According to MACE-MPA-0 (machine-learned potential), Br substituting for Te in Nb3Te (space group Pm-3n) (1 in 16) has a substitution energy of 2.64 eV.
According to DFT-HSE06, Ba3AsPS8 (space group P3m1) has a median energy of the optical transitions of 7.526 eV.
At the DFT-r2SCAN level, the L21 InPd2Zr(110) surface (6.9 Å slab) (remark: doubtful: the k-mesh, or the interpolation on it, may be too coarse) shows a density of states within about 0.2 eV of the Fermi level of 0.512 states/eV per atom.
According to r2SCAN+D3(BJ), CdI2 (cadmium diiodide) (space group P-3m1) (remark: doubtful: two programs disagree under rev-vdW-DF2) has a lattice constant c of 27.62 Å.
According to N12, Mg at the In position (site 1 of 5) in GaIn5PSb5 (space group Cm) (1 out of 15) has a substitution energy of 0.33 eV.
At the DFT-r2SCAN level, BaSeP2O8 (space group C2/m) shows a bulk modulus of 67 GPa.
According to vdW-DF2, the AlGaIn2Te4(100) surface (space group C2) (17.6 Å slab) (remark: doubtful: it includes the strain energy of another functional's geometry) has a surface energy of 0.26 J/m2.
According to DFT-r2SCAN, BiK2Rb (space group P-6m2) has a volume of 47.3 Å³/atom.